DFT results

SevenNet-l3i5 (machine-learned potential) gives Mo4ZrN4 (I4/m) a minimum optical phonon frequency ω_min at the Γ point (imaginary modes negative) of 46.15 cm⁻¹.
PET-OMAD-S (machine-learned potential) predicts that InCu2Sn4 (R-3m) (+1% (11-20) biaxial strain) has a minimum optical phonon frequency ω_min at the Γ point (imaginary modes negative) of 49.19 cm⁻¹.
MACE-MPA-0+D3(BJ) (machine-learned potential) gives LiYTe2 (I41/amd) a minimum optical phonon frequency ω_min at the Γ point (imaginary modes negative) of 39.94 cm⁻¹.
PBEsol gives Mg2Cu6C (Fm-3m) a minimum optical phonon frequency ω_min at the Γ point (imaginary modes negative) of 89.24 cm⁻¹, a λ_ep of 0.596 and an electronic mean free path ℓ at 300 K of 5.398 nm.
r2SCAN predicts that GaAlNP (P-4m2) (remark: doubtful) has a minimum optical phonon frequency ω_min at the Γ point (imaginary modes negative) of 102.2 cm⁻¹.
HSE06 gives NbRu2Al (Fm-3m) (+1% uniaxial strain along [111]) a minimum optical phonon frequency ω_min at the Γ point (imaginary modes negative) of 203.9 cm⁻¹.
r2SCAN gives NbNiSn (F-43m) (external pressure of 3 GPa) a minimum optical phonon frequency ω_min at the Γ point (imaginary modes negative) of 199.7 cm⁻¹.
r2SCAN gives InGa3P2Sb2 (Pm) (-1.5% uniaxial strain along [100]) a minimum optical phonon frequency ω_min at the Γ point (imaginary modes negative) of 21.07 cm⁻¹.
MACE-MPA-0 (machine-learned potential) predicts that Pd4Ni (I4/mmm) (uniaxial [110] strain of +1%) has a minimum optical phonon frequency ω_min at the Γ point (imaginary modes negative) of 85.33 cm⁻¹.
EAM (force field) predicts that Ta4NiCo (I422) has a minimum optical phonon frequency ω_min at the Γ point (imaginary modes negative) of 71.56 cm⁻¹.
MACE-MPA-0 (machine-learned potential) predicts that YZrN2 (R-3m) has a minimum optical phonon frequency ω_min at the Γ point (imaginary modes negative) of 130.8 cm⁻¹.
r2SCAN gives Cu2GeSSe2 (Imm2) a minimum optical phonon frequency ω_min at the Γ point (imaginary modes negative) of 53.21 cm⁻¹.
PBEsol predicts that ZrNbMn2 (P4/mmm) has a minimum optical phonon frequency ω_min at the Γ point (imaginary modes negative) of 110.2 cm⁻¹.
r2SCAN gives Ga3AlN3P (P3m1) a minimum optical phonon frequency ω_min at the Γ point (imaginary modes negative) of 88.18 cm⁻¹.
PBEsol gives ZrNbSn2Sb2 (P4mm) (in the unit cell of ZrNbGe2Sb2) a minimum optical phonon frequency ω_min at the Γ point (imaginary modes negative) of 96.20 cm⁻¹.
r2SCAN gives CoPtNi (Imm2) a minimum optical phonon frequency ω_min at the Γ point (imaginary modes negative) of 143.2 cm⁻¹.